According to DFT-r2SCAN, SrMg3Ga2 intermetallic (space group P6/mmm, hexagonal) has a width of the photon-energy range with indefinite permittivity of 0.00 eV, a CIELAB chroma of 4, a L* colour parameter of 85, a CIE a* of 2, a b* (yellowness/blueness) of 4 and a smallest principal value of ħω_p of 5.07 eV.
At the DFT-r2SCAN level, MnCo3Ga2 intermetallic (space group Cmmm, orthorhombic) shows a width of the photon-energy range with indefinite permittivity of 0.00 eV, a CIELAB chroma of 5, a L* colour parameter of 74, a CIE a* of 5, a b* (yellowness/blueness) of -1 and a smallest principal value of ħω_p of 1.27 eV.
At the r2SCAN+rVV10 level, Sc6SbSe4 (space group Cmcm, orthorhombic) shows a width of the photon-energy range with indefinite permittivity of 0.00 eV, a CIELAB chroma of 17, a L* colour parameter of 66, a CIE a* of 3, a b* (yellowness/blueness) of 16 and a smallest principal value of ħω_p of 1.76 eV.
At the DFT-r2SCAN level, Heusler AlHfNi2 shows a width of the photon-energy range with indefinite permittivity of 0.00 eV, a CIELAB chroma of 11, a L* colour parameter of 71, a CIE a* of -9, a b* (yellowness/blueness) of 6 and a smallest principal value of ħω_p of 4.77 eV.